Calculated properties

oP10-CrB4, (0 0 1) slab, d_slab = 4.2 Å by r²SCAN => average nearest-neighbor distance ⟨dNN⟩ 1.741 angstrom, z_max − z_min of the slab's atomic positions 2.669 angstrom, shortest interatomic distance d_min 1.647 angstrom
Hf3Zn2In, (101) film, about 12 Å thick ({301} on the underlying tetragonal axes), with Ag for the outermost Zn by GGA-PBEsol => average nearest-neighbor distance ⟨dNN⟩ 2.863 angstrom, z_max − z_min of the atomic positions 10.85 angstrom, first-neighbor distance from a substitutional site to the film's host atoms 2.896 angstrom
VIr3 (P63/mmc), (0001) surface, 4.3 Å film by r²SCAN => average nearest-neighbor distance ⟨dNN⟩ 2.486 angstrom, z_max − z_min of the slab's atomic positions 2.045 angstrom, shortest interatomic distance d_min 2.486 angstrom
InCuS2, film with its surfaces parallel to the (010) planes, ca. 8 Å thick, in the ordered crystal's own setting, outermost S sites occupied by Se by GGA-PBEsol => average nearest-neighbor distance ⟨dNN⟩ 2.316 angstrom, z_max − z_min of the atomic positions 6.624 angstrom, first-neighbor distance from a substitutional site to the film's host atoms 2.323 angstrom